Calculated properties

CsNaI₂F₄ (C2/c, no. 15) was studied in r²SCAN+rVV10, where its net magnetization equals 0.00 μB per atom.
Li₂IBr (P4/nmm, no. 129) was studied in r²SCAN+D4, where its V/N equals 23.9 A^3/atom.